DFT results

We ran DFT-r2SCAN on ordered Rb$_{2.5}$Na$_{0.5}$CO$_3$F (space group #6) and found that its volume is 18.1 A^3/atom.
When In$_3$TlH$_4$Te$_4$ (space group #1) is calculated with vdW-DF-cx (remark: doubtful: it includes the strain energy of another functional's geometry), the formation energy per atom is -0.11 eV atom⁻¹.